Zr diffusion in bulk hcp Ru by PBEsol (remark: the same calculation in r2SCAN missed its lab check) => energy of Zr in the substitutional position above its ground-state configuration there 0.00 eV, energy of substitutional Zr paired with an Ru-site vacancy, relative to the lowest-energy Zr state there 2.60 eV